DFT results

crystal  system  theory  remark  result
CH2CCH2 adsorbed on Si-terminated IrSi(011) (axes b < a < c) precovered with 15.3 Si per nm²  1.57 nm² cell  rev-vdW-DF2  the surface itself rearranges; the layer is metastable  d_min(C–Si), adsorbate C to surface Si 1.92 Å; longest carbon-hydrogen bond length in the adsorbate 1.11 Å; r_max(C–C), adsorbate-internal bonds 1.56 Å
CHCHC adsorbed on the Si-terminated Mo5Si3(110) surface  -  rev-vdW-DF2  -  d_min(C–Si), adsorbate C to surface Si 1.87 Å; d_min(C–Mo), adsorbate C to surface Mo 2.10 Å; C–C bond length in the adsorbate 1.42 Å; length of the C–H bond in the adsorbed state 1.10 Å
Si-terminated TiSi(210) (lattice constants b < c < a) with adsorbed CH3CH2CH2CH2  -  rev-vdW-DF2  -  d_min(C–Si), adsorbate C to surface Si 1.98 Å; d_min(C–Ti), adsorbate C to surface Ti 2.65 Å; d_min(H–Ti), adsorbate H to surface Ti 2.10 Å; r_max(C–C), adsorbate-internal bonds 1.54 Å
cyclic fragment cyclo[CCHCHCHCH] adsorbed at the Si/Ti-terminated (131) facet of C54-TiSi2, with a < b < c  -  rev-vdW-DF2  -  d_min(C–Si), adsorbate C to surface Si 1.89 Å; d_min(C–Ti), adsorbate C to surface Ti 2.29 Å; r_max(C–C), adsorbate-internal bonds 1.45 Å; length of the C–H bond in the adsorbed state 1.09 Å
CH2NC on Ni-terminated δ-Ni2Si(100) (b < a < c setting) with 15.3 Si nm⁻² preadsorbed  1.05 nm² cell  rev-vdW-DF2  -  d_min(C–Si), adsorbate C to surface Si 1.88 Å; longest carbon-nitrogen bond length in the adsorbate 1.44 Å; longest carbon-hydrogen bond length in the adsorbate 1.11 Å